Relaxed structures from a DFT study of interstitial C at the Si core of the Frank partial of vacancy type in SiC (P63mc)

They can include metastable forms and reference structures, such as a clean host or a free molecule. Learned potentials proposed many of the starting structures, and made any amorphous part.

The defect in the perfect supercell (C385Si384, net moment 2 μB), relaxed in r2SCAN:
769
Lattice="15.992 -20.1532 0 15.992 20.1532 0 0 0 12.3107" pbc="T T T"
C 17.762 -15.746 0.003
C 10.657 -13.223 0
C 15.99 -13.222 -0.001
C 21.322 -13.23 0.001
Si 14.212 -12.59 0
Si 19.545 -12.598 0
C 8.884 -10.702 -0.001
C 14.215 -10.697 0
C 19.546 -10.703 0
Si 10.661 -10.075 0
Si 15.993 -10.076 0
Si 21.323 -10.079 0
C 10.665 -8.189 0
C 15.994 -8.188 0
C 21.323 -8.191 0
Si 12.442 -7.557 0
Si 17.771 -7.558 0
Si 23.1 -7.559 0
C 12.445 -5.663 0
C 17.771 -5.664 0
C 23.099 -5.664 0
Si 5.353 -5.057 0
Si 10.67 -5.041 -0.001
Si 15.995 -5.04 0
Si 21.323 -5.04 0
Si 26.652 -5.038 0
C 10.674 -3.153 -0.001
C 15.995 -3.151 0
C 21.32 -3.152 0
C 26.648 -3.148 -0.001
Si 3.595 -2.551 -0.001
Si 14.22 -2.52 0
Si 19.544 -2.52 0
Si 24.869 -2.519 -0.001
C 14.219 -0.625 0
C 19.541 -0.626 0
Si 10.674 -0.002 -0.001
Si 15.993 -0.001 0
Si 21.315 -0.001 0
C 10.668 1.887 -0.001
C 15.992 1.887 0
C 21.316 1.887 0
Si 7.118 2.52 0
Si 12.442 2.519 0
Si 17.767 2.518 0
Si 23.091 2.519 0
C 7.11 4.414 0
C 12.44 4.414 0
C 17.767 4.413 0
C 23.094 4.414 0
Si 5.331 5.034 0
Si 10.663 5.038 0
Si 15.991 5.037 0
Si 21.318 5.036 0
Si 26.645 5.042 -0.001
C 10.662 6.926 0
C 15.991 6.925 0
C 21.32 6.924 0
Si 8.885 7.557 0
Si 14.214 7.556 0
Si 19.544 7.553 0
Si 24.873 7.558 0
C 14.214 9.45 0
C 19.547 9.447 -0.001
C 8.885 9.451 0
Si 10.662 10.076 0
Si 15.992 10.071 0
C 10.662 11.965 0
C 15.992 11.958 -0.001
Si 12.439 12.596 0
C 12.438 14.493 0
C 17.777 14.47 0
C 15.995 16.983 0.006
Si 14.212 17.643 0.001
Si 15.077 -17.603 1.539
C 15.089 -15.718 1.539
Si 13.315 -15.103 1.539
Si 18.652 -15.119 1.539
C 13.321 -13.218 1.539
C 18.655 -13.229 1.539
Si 11.545 -12.591 1.539
Si 16.879 -12.594 1.539
C 11.549 -10.698 1.539
C 16.881 -10.7 1.539
C 22.211 -10.703 1.539
Si 7.997 -10.081 1.539
Si 13.326 -10.075 1.539
Si 18.658 -10.078 1.539
C 8.002 -8.194 1.539
C 13.329 -8.188 1.539
C 18.659 -8.19 1.539
C 23.988 -8.19 1.539
Si 9.778 -7.56 1.539
Si 15.106 -7.557 1.539
Si 20.435 -7.559 1.539
Si 25.765 -7.557 1.539
C 9.785 -5.666 1.539
C 15.108 -5.663 1.539
C 20.435 -5.665 1.539
C 25.764 -5.662 1.539
Si 8.01 -5.046 1.539
Si 13.332 -5.04 1.539
Si 18.659 -5.04 1.539
Si 23.987 -5.04 1.539
C 2.782 -3.286 1.539
C 8.017 -3.158 1.539
C 13.334 -3.151 1.539
C 18.657 -3.152 1.539
C 23.984 -3.151 1.539
C 29.315 -3.139 1.539
Si 6.245 -2.53 1.539
Si 11.559 -2.521 1.539
Si 16.882 -2.52 1.539
Si 22.207 -2.52 1.539
Si 27.532 -2.515 1.539
C 1.433 -1.008 1.539
C 6.255 -0.631 1.539
C 11.558 -0.626 1.539
C 16.88 -0.626 1.539
C 22.2 -0.625 1.539
C 27.503 -0.62 1.539
C 0.278 -0.287 1.539
Si 2.919 -0.026 1.539
Si 8.022 -0.004 1.539
Si 13.332 -0.001 1.539
Si 18.654 -0.001 1.539
Si 23.974 0 1.539
Si 29.268 0.005 1.539
C 2.659 1.851 1.539
C 8.006 1.887 1.539
C 13.329 1.888 1.539
C 18.654 1.887 1.539
C 23.978 1.889 1.539
C 29.3 1.896 1.539
Si 4.449 2.514 1.539
Si 9.781 2.519 1.539
Si 15.104 2.519 1.539
Si 20.429 2.518 1.539
Si 25.754 2.521 1.539
C 4.439 4.407 1.539
C 9.776 4.414 1.539
C 15.103 4.413 1.539
C 20.431 4.412 1.539
C 25.758 4.416 1.539
Si 7.999 5.038 1.539
Si 13.327 5.037 1.539
Si 18.655 5.036 1.539
Si 23.982 5.038 1.539
C 7.997 6.926 1.539
C 13.326 6.925 1.539
C 18.656 6.924 1.539
C 23.985 6.926 1.539
Si 6.219 7.555 1.539
Si 11.55 7.557 1.539
Si 16.879 7.555 1.539
Si 22.209 7.554 1.539
C 16.881 9.448 1.539
C 22.212 9.447 1.539
C 11.549 9.451 1.539
Si 7.996 10.075 1.539
Si 13.326 10.074 1.539
Si 18.659 10.068 1.539
C 13.326 11.962 1.539
C 18.665 11.954 1.539
Si 15.104 12.589 1.539
Si 20.456 12.564 1.539
C 20.482 14.437 1.539
C 15.103 14.482 1.539
Si 18.715 15.032 1.539
Si 13.328 15.119 1.539
Si 17 17.418 1.539
C 15.943 -18.179 3.122
Si 17.754 -17.646 3.083
C 17.763 -15.746 3.075
Si 15.983 -15.11 3.081
C 10.657 -13.223 3.078
C 15.99 -13.222 3.079
C 21.322 -13.23 3.077
Si 14.212 -12.59 3.078
Si 19.545 -12.598 3.077
C 8.884 -10.702 3.078
C 14.215 -10.697 3.078
C 19.546 -10.703 3.078
Si 10.661 -10.075 3.078
Si 15.993 -10.076 3.078
Si 21.323 -10.079 3.078
C 10.665 -8.189 3.078
C 15.994 -8.188 3.078
C 21.323 -8.191 3.078
Si 7.117 -7.566 3.079
Si 12.442 -7.557 3.078
Si 17.771 -7.558 3.078
Si 23.1 -7.559 3.078
C 7.127 -5.674 3.081
C 12.445 -5.663 3.078
C 17.771 -5.664 3.078
C 23.099 -5.664 3.078
Si 5.353 -5.057 3.078
Si 10.67 -5.041 3.079
Si 15.995 -5.04 3.078
Si 21.323 -5.04 3.078
Si 26.652 -5.038 3.078
C 5.368 -3.169 3.082
C 10.674 -3.153 3.079
C 15.995 -3.151 3.078
C 21.32 -3.152 3.078
C 26.648 -3.148 3.079
Si 3.595 -2.551 3.078
Si 8.9 -2.523 3.079
Si 14.22 -2.52 3.078
Si 19.544 -2.52 3.078
Si 24.869 -2.519 3.078
C 3.663 -0.645 3.121
C 8.902 -0.627 3.081
C 14.219 -0.625 3.078
C 19.541 -0.626 3.078
C 24.856 -0.624 3.079
C 30.082 -0.616 3.131
Si 5.402 -0.006 3.102
Si 10.674 -0.002 3.079
Si 15.993 -0.001 3.078
Si 21.315 -0.001 3.078
Si 26.627 0.002 3.083
C 5.344 1.885 3.079
C 10.668 1.887 3.079
C 15.992 1.887 3.078
C 21.316 1.887 3.078
C 26.639 1.892 3.08
Si 7.118 2.52 3.078
Si 12.442 2.519 3.078
Si 17.767 2.518 3.078
Si 23.091 2.519 3.078
Si 28.414 2.528 3.083
C 7.11 4.414 3.077
C 12.44 4.414 3.078
C 17.767 4.413 3.078
C 23.094 4.414 3.078
C 28.422 4.423 3.079
Si 5.331 5.034 3.078
Si 10.663 5.038 3.078
Si 15.991 5.037 3.078
Si 21.318 5.036 3.078
Si 26.645 5.042 3.078
C 10.662 6.926 3.078
C 15.991 6.925 3.078
C 21.32 6.924 3.078
Si 8.885 7.557 3.078
Si 14.214 7.556 3.078
Si 19.544 7.553 3.078
Si 24.873 7.558 3.078
C 14.214 9.45 3.078
C 19.547 9.446 3.079
C 8.885 9.451 3.078
Si 10.662 10.076 3.078
Si 15.992 10.071 3.078
Si 21.326 10.066 3.081
C 21.333 11.949 3.084
C 10.662 11.965 3.078
C 15.992 11.958 3.078
Si 12.439 12.596 3.077
Si 17.773 12.581 3.081
C 12.438 14.493 3.077
C 17.777 14.47 3.078
Si 15.992 15.094 3.082
C 15.995 16.983 3.072
Si 14.212 17.643 3.076
Si 31.786 0.119 3.203
Si 15.07 -17.581 4.649
C 15.085 -15.703 4.632
Si 13.311 -15.097 4.622
Si 18.654 -15.119 4.614
C 13.319 -13.214 4.617
C 18.655 -13.229 4.615
Si 11.543 -12.588 4.617
Si 16.88 -12.592 4.617
C 11.548 -10.696 4.617
C 16.881 -10.699 4.616
C 22.211 -10.703 4.616
Si 7.997 -10.08 4.618
Si 13.326 -10.074 4.617
Si 18.658 -10.078 4.616
C 8.002 -8.192 4.619
C 13.329 -8.187 4.617
C 18.659 -8.19 4.616
C 23.988 -8.19 4.617
Si 9.778 -7.559 4.618
Si 15.106 -7.557 4.617
Si 20.435 -7.559 4.616
Si 25.765 -7.558 4.617
C 9.784 -5.665 4.618
C 15.108 -5.663 4.617
C 20.435 -5.665 4.616
C 25.764 -5.663 4.617
Si 8.009 -5.044 4.619
Si 13.332 -5.039 4.617
Si 18.659 -5.04 4.616
Si 23.987 -5.04 4.617
C 8.015 -3.156 4.62
C 13.334 -3.151 4.617
C 18.657 -3.152 4.616
C 23.983 -3.151 4.617
C 29.316 -3.15 4.616
C 2.669 -3.148 4.611
Si 6.242 -2.527 4.621
Si 11.559 -2.52 4.618
Si 16.882 -2.52 4.616
Si 22.206 -2.52 4.617
Si 27.533 -2.518 4.62
C 0.864 -0.605 4.589
C 6.262 -0.631 4.637
C 11.559 -0.625 4.618
C 16.88 -0.626 4.616
C 22.199 -0.626 4.617
C 27.489 -0.622 4.636
Si 2.669 -0.004 4.598
Si 8.024 -0.003 4.627
Si 13.333 -0.001 4.617
Si 18.654 -0.001 4.616
Si 23.972 0 4.619
C 2.663 1.884 4.614
C 8.005 1.887 4.618
C 13.33 1.888 4.617
C 18.654 1.887 4.616
C 23.977 1.889 4.617
C 29.292 1.904 4.631
Si 4.444 2.514 4.615
Si 9.78 2.519 4.618
Si 15.105 2.519 4.617
Si 20.428 2.519 4.616
Si 25.751 2.523 4.618
C 4.44 4.41 4.616
C 9.775 4.414 4.617
C 15.103 4.413 4.617
C 20.43 4.413 4.616
C 25.757 4.417 4.617
Si 7.997 5.037 4.617
Si 13.327 5.038 4.617
Si 18.654 5.036 4.617
Si 23.981 5.039 4.617
C 7.996 6.925 4.617
C 13.326 6.926 4.617
C 18.655 6.924 4.617
C 23.985 6.926 4.617
Si 6.219 7.555 4.616
Si 11.55 7.557 4.617
Si 16.879 7.555 4.617
Si 22.209 7.554 4.618
C 16.881 9.45 4.617
C 22.213 9.447 4.62
C 11.55 9.451 4.617
Si 7.996 10.075 4.617
Si 13.326 10.075 4.616
Si 18.659 10.071 4.618
C 13.326 11.963 4.617
C 18.661 11.957 4.619
Si 15.104 12.591 4.619
Si 20.438 12.589 4.616
C 15.103 14.484 4.62
C 20.441 14.486 4.615
Si 13.326 15.115 4.618
Si 18.661 15.11 4.613
Si 16.879 17.643 4.595
Si 29.245 0.01 4.655
C 15.994 17.012 6.148
C 15.979 -18.254 6.159
Si 17.762 -17.633 6.155
C 17.762 -15.738 6.154
Si 15.986 -15.099 6.161
C 10.656 -13.221 6.156
C 15.992 -13.215 6.158
C 21.322 -13.23 6.155
Si 14.212 -12.588 6.156
Si 19.545 -12.598 6.155
C 8.885 -10.701 6.156
C 14.215 -10.696 6.155
C 19.546 -10.703 6.155
Si 10.661 -10.075 6.156
Si 15.993 -10.074 6.155
Si 21.323 -10.079 6.155
C 10.665 -8.188 6.156
C 15.994 -8.187 6.155
C 21.323 -8.191 6.155
Si 7.111 -7.559 6.156
Si 12.442 -7.557 6.156
Si 17.771 -7.558 6.155
Si 23.1 -7.559 6.155
C 7.113 -5.664 6.155
C 12.445 -5.663 6.156
C 17.772 -5.664 6.155
C 23.099 -5.665 6.155
Si 5.336 -5.041 6.154
Si 10.669 -5.04 6.156
Si 15.996 -5.039 6.155
Si 21.322 -5.041 6.155
Si 26.651 -5.04 6.156
C 5.337 -3.152 6.154
C 10.673 -3.152 6.157
C 15.996 -3.151 6.155
C 21.319 -3.152 6.155
C 26.646 -3.152 6.157
Si 3.557 -2.52 6.153
Si 8.898 -2.521 6.158
Si 14.221 -2.52 6.155
Si 19.544 -2.521 6.155
Si 24.868 -2.52 6.157
C 3.549 -0.625 6.151
C 8.903 -0.627 6.163
C 14.22 -0.625 6.155
C 19.539 -0.626 6.155
C 24.85 -0.625 6.162
C 30.19 -0.617 6.159
Si 5.336 -0.005 6.155
Si 10.675 -0.001 6.159
Si 15.994 -0.001 6.155
Si 21.312 -0.001 6.155
Si 26.619 0.003 6.167
Si 31.971 0.008 6.158
C 5.332 1.884 6.155
C 10.667 1.887 6.156
C 15.992 1.887 6.155
C 21.314 1.887 6.155
C 26.633 1.893 6.16
Si 7.11 2.516 6.155
Si 12.442 2.519 6.156
Si 17.767 2.518 6.155
Si 23.088 2.52 6.155
Si 28.406 2.532 6.162
C 7.107 4.411 6.155
C 12.439 4.414 6.156
C 17.767 4.413 6.155
C 23.092 4.415 6.155
C 28.416 4.425 6.159
Si 5.329 5.035 6.155
Si 10.662 5.037 6.156
Si 15.991 5.037 6.156
Si 21.317 5.037 6.155
Si 26.641 5.045 6.157
C 10.661 6.926 6.156
C 15.991 6.925 6.156
C 21.319 6.925 6.156
Si 8.884 7.556 6.156
Si 14.215 7.557 6.155
Si 19.544 7.555 6.156
Si 24.872 7.559 6.156
C 19.546 9.449 6.156
C 8.885 9.451 6.155
C 14.215 9.452 6.155
Si 10.661 10.075 6.155
Si 15.993 10.075 6.156
Si 21.323 10.074 6.156
C 10.661 11.964 6.155
C 15.994 11.963 6.156
C 21.326 11.962 6.156
Si 12.438 12.596 6.156
Si 17.771 12.595 6.155
C 12.437 14.49 6.156
C 17.772 14.491 6.154
Si 15.994 15.119 6.154
Si 14.211 17.637 6.154
Si 15.091 -17.624 7.694
C 15.094 -15.729 7.694
Si 13.317 -15.105 7.694
Si 18.654 -15.116 7.694
C 13.323 -13.219 7.694
C 18.656 -13.227 7.694
Si 11.546 -12.591 7.694
Si 16.881 -12.587 7.694
C 11.55 -10.698 7.694
C 16.882 -10.695 7.694
C 22.211 -10.703 7.694
Si 7.996 -10.077 7.694
Si 13.327 -10.074 7.694
Si 18.659 -10.077 7.694
C 7.999 -8.189 7.694
C 13.33 -8.186 7.694
C 18.659 -8.189 7.694
C 23.988 -8.19 7.694
Si 9.776 -7.557 7.694
Si 15.107 -7.557 7.694
Si 20.436 -7.559 7.694
Si 25.764 -7.559 7.694
C 9.779 -5.663 7.694
C 15.109 -5.663 7.694
C 20.435 -5.664 7.694
C 25.763 -5.665 7.694
Si 8.002 -5.04 7.694
Si 13.333 -5.039 7.694
Si 18.659 -5.04 7.694
Si 23.986 -5.041 7.694
C 8.003 -3.151 7.694
C 13.335 -3.151 7.694
C 18.658 -3.152 7.694
C 23.981 -3.153 7.694
C 2.667 -3.149 7.694
C 29.315 -3.148 7.694
Si 6.225 -2.522 7.694
Si 11.561 -2.52 7.694
Si 16.882 -2.52 7.694
Si 22.205 -2.521 7.694
Si 27.535 -2.518 7.694
C 0.882 -0.619 7.694
C 6.223 -0.627 7.694
C 11.563 -0.625 7.694
C 16.88 -0.626 7.694
C 22.194 -0.626 7.694
C 27.524 -0.621 7.694
Si 2.664 0 7.694
Si 8.004 -0.003 7.694
Si 13.335 -0.001 7.694
Si 18.653 -0.002 7.694
Si 23.963 0 7.694
Si 29.302 0.007 7.694
C 2.661 1.889 7.694
C 7.999 1.886 7.694
C 13.33 1.888 7.694
C 18.654 1.887 7.694
C 23.972 1.89 7.694
C 29.303 1.898 7.694
Si 4.441 2.516 7.694
Si 9.776 2.518 7.694
Si 15.105 2.519 7.694
Si 20.428 2.519 7.694
Si 25.745 2.526 7.694
C 4.44 4.411 7.694
C 9.773 4.413 7.694
C 15.104 4.414 7.694
C 20.43 4.413 7.694
C 25.753 4.42 7.694
Si 7.996 5.036 7.694
Si 13.327 5.038 7.694
Si 18.654 5.037 7.694
Si 23.978 5.04 7.694
C 7.996 6.924 7.694
C 13.326 6.926 7.694
C 18.655 6.925 7.694
C 23.983 6.928 7.694
Si 6.218 7.555 7.694
Si 11.55 7.558 7.694
Si 16.879 7.556 7.694
Si 22.207 7.557 7.694
C 11.55 9.452 7.694
C 16.881 9.451 7.694
C 22.211 9.451 7.694
Si 7.996 10.074 7.694
Si 13.327 10.076 7.694
Si 18.658 10.075 7.694
C 13.328 11.966 7.694
C 18.659 11.964 7.694
Si 15.105 12.598 7.694
Si 20.437 12.595 7.694
C 15.106 14.495 7.694
C 20.438 14.49 7.694
Si 13.326 15.116 7.694
Si 18.66 15.115 7.694
Si 16.879 17.637 7.694
C 15.979 -18.254 9.229
Si 17.762 -17.633 9.233
C 17.762 -15.738 9.234
Si 15.986 -15.099 9.227
C 10.656 -13.221 9.233
C 15.992 -13.215 9.23
C 21.322 -13.23 9.233
Si 14.212 -12.588 9.232
Si 19.545 -12.598 9.233
C 8.885 -10.701 9.232
C 14.215 -10.696 9.233
C 19.546 -10.703 9.233
Si 10.661 -10.075 9.232
Si 15.993 -10.074 9.233
Si 21.323 -10.079 9.233
C 10.665 -8.188 9.232
C 15.994 -8.187 9.233
C 21.323 -8.191 9.233
Si 7.111 -7.559 9.233
Si 12.442 -7.557 9.233
Si 17.771 -7.558 9.233
Si 23.1 -7.559 9.233
C 7.113 -5.664 9.233
C 12.445 -5.663 9.232
C 17.772 -5.664 9.233
C 23.099 -5.665 9.233
Si 5.336 -5.041 9.234
Si 10.669 -5.04 9.232
Si 15.996 -5.039 9.233
Si 21.322 -5.041 9.233
Si 26.651 -5.04 9.232
C 5.337 -3.152 9.234
C 10.673 -3.152 9.231
C 15.996 -3.151 9.233
C 21.319 -3.152 9.233
C 26.646 -3.152 9.231
Si 3.557 -2.52 9.235
Si 8.898 -2.521 9.23
Si 14.221 -2.52 9.233
Si 19.544 -2.521 9.233
Si 24.868 -2.52 9.231
C 3.549 -0.625 9.237
C 8.903 -0.627 9.226
C 14.22 -0.625 9.233
C 19.539 -0.626 9.234
C 24.85 -0.625 9.227
C 30.19 -0.617 9.229
Si 5.336 -0.005 9.234
Si 10.675 -0.001 9.229
Si 15.994 -0.001 9.233
Si 21.312 -0.001 9.234
Si 26.619 0.003 9.222
Si 31.971 0.008 9.23
C 5.332 1.884 9.234
C 10.667 1.888 9.232
C 15.992 1.887 9.233
C 21.314 1.887 9.233
C 26.633 1.893 9.228
Si 7.11 2.516 9.233
Si 12.442 2.519 9.232
Si 17.767 2.518 9.233
Si 23.088 2.52 9.233
Si 28.406 2.532 9.226
C 7.107 4.411 9.233
C 12.439 4.414 9.233
C 17.767 4.413 9.233
C 23.092 4.415 9.233
C 28.416 4.425 9.229
Si 5.329 5.035 9.233
Si 10.662 5.037 9.233
Si 15.991 5.037 9.233
Si 21.317 5.037 9.233
Si 26.641 5.045 9.231
C 10.661 6.926 9.233
C 15.991 6.925 9.233
C 21.319 6.925 9.232
Si 8.884 7.556 9.233
Si 14.215 7.557 9.233
Si 19.544 7.555 9.233
Si 24.872 7.559 9.232
C 19.546 9.449 9.232
C 8.885 9.451 9.233
C 14.215 9.452 9.233
Si 10.661 10.075 9.233
Si 15.993 10.075 9.232
Si 21.323 10.074 9.232
C 10.661 11.964 9.233
C 15.994 11.963 9.232
C 21.326 11.962 9.232
Si 12.438 12.596 9.233
Si 17.771 12.595 9.233
C 12.437 14.49 9.232
C 17.772 14.491 9.234
Si 15.994 15.119 9.235
C 15.994 17.012 9.24
Si 14.211 17.637 9.234
Si 15.07 -17.581 10.738
Si 29.244 0.01 10.733
C 15.085 -15.703 10.756
Si 13.31 -15.097 10.767
Si 18.654 -15.119 10.774
C 13.319 -13.214 10.771
C 18.655 -13.229 10.773
Si 11.543 -12.588 10.771
Si 16.88 -12.592 10.772
C 11.548 -10.696 10.771
C 16.881 -10.699 10.772
C 22.211 -10.703 10.772
Si 7.997 -10.08 10.77
Si 13.326 -10.074 10.772
Si 18.658 -10.078 10.772
C 8.002 -8.192 10.769
C 13.329 -8.187 10.772
C 18.659 -8.19 10.772
C 23.988 -8.19 10.772
Si 9.778 -7.559 10.771
Si 15.106 -7.557 10.772
Si 20.435 -7.559 10.772
Si 25.765 -7.558 10.772
C 9.784 -5.665 10.77
C 15.108 -5.663 10.772
C 20.435 -5.665 10.772
C 25.764 -5.663 10.772
Si 8.009 -5.044 10.77
Si 13.332 -5.039 10.772
Si 18.659 -5.04 10.772
Si 23.987 -5.04 10.772
C 8.015 -3.156 10.768
C 13.334 -3.151 10.771
C 18.657 -3.152 10.772
C 23.983 -3.151 10.771
C 29.316 -3.15 10.772
C 2.669 -3.148 10.777
Si 6.242 -2.527 10.767
Si 11.559 -2.52 10.771
Si 16.882 -2.52 10.772
Si 22.206 -2.52 10.772
Si 27.533 -2.518 10.768
C 0.864 -0.605 10.799
C 6.262 -0.631 10.751
C 11.559 -0.625 10.77
C 16.88 -0.626 10.773
C 22.199 -0.626 10.771
C 27.489 -0.622 10.752
Si 2.669 -0.004 10.79
Si 8.024 -0.003 10.762
Si 13.333 -0.001 10.771
Si 18.654 -0.001 10.773
Si 23.972 0 10.77
C 2.663 1.884 10.774
C 8.005 1.887 10.77
C 13.33 1.888 10.771
C 18.654 1.887 10.772
C 23.977 1.889 10.771
C 29.292 1.904 10.757
Si 4.444 2.514 10.773
Si 9.78 2.519 10.771
Si 15.105 2.519 10.772
Si 20.428 2.519 10.772
Si 25.751 2.523 10.77
C 4.44 4.41 10.773
C 9.775 4.414 10.772
C 15.103 4.413 10.772
C 20.43 4.413 10.772
C 25.757 4.417 10.771
Si 7.997 5.037 10.771
Si 13.327 5.038 10.772
Si 18.654 5.036 10.772
Si 23.981 5.039 10.772
C 7.996 6.925 10.772
C 13.326 6.926 10.772
C 18.655 6.924 10.771
C 23.985 6.926 10.771
Si 6.219 7.555 10.772
Si 11.55 7.557 10.772
Si 16.879 7.555 10.772
Si 22.209 7.554 10.771
C 16.881 9.45 10.771
C 22.213 9.447 10.769
C 11.55 9.451 10.772
Si 7.996 10.075 10.772
Si 13.326 10.075 10.772
Si 18.659 10.071 10.771
C 13.326 11.963 10.772
C 18.661 11.957 10.769
Si 15.104 12.591 10.77
Si 20.438 12.589 10.772
C 15.103 14.484 10.768
C 20.441 14.486 10.774
Si 13.326 15.115 10.771
Si 18.661 15.11 10.775
Si 16.879 17.643 10.793
Si 31.786 0.119 12.185
C 15.943 -18.179 12.266
Si 17.754 -17.646 12.305
Si 15.983 -15.11 12.307
Si 7.117 -7.566 12.309
C 7.127 -5.674 12.308
C 5.368 -3.169 12.306
Si 8.9 -2.523 12.309
C 3.663 -0.645 12.267
C 8.902 -0.627 12.307
C 24.856 -0.624 12.309
C 30.081 -0.616 12.257
Si 5.402 -0.006 12.286
Si 26.627 0.002 12.306
C 5.344 1.885 12.309
C 26.639 1.892 12.308
Si 28.414 2.528 12.305
C 28.422 4.423 12.309
Si 21.326 10.066 12.307
C 21.333 11.949 12.304
Si 17.772 12.581 12.308
Si 15.992 15.094 12.306
